First-principles data

According to HISS, the CoCu3Sc4 (1 1 0) surface (P4/mmm) (6.7 Å film) (remark: doubtful) has an E_vac − EF of 3.5 eV.
At the HSE03 level, Si substituting for Ga (site 4 of 9) in Ir2Ga9 (Pc) (1 in 36) shows a near-Fermi-level density of states (DOS, window half-width ≈ 0.4 eV) of 0.186 states/eV per atom.
At the GGA-PBEsol level, substitutional Si on the Ga site (site 2 of 2) in Al5Ga4Zn (P-1) (1 in 20) shows a lattice constant a of 2.895 angstrom, a b of 2.878 angstrom, a unit-cell parameter c of 19.63 angstrom, a mean dopant–neighbour distance over the 12 closest atoms of 2.839 angstrom and a volume change per atom of -0.373 %.
According to HSE, substitutional Cd on the Zn site in Y3Zn (P4/mmm) (1 in 8) has a substitution energy of 0.1 eV.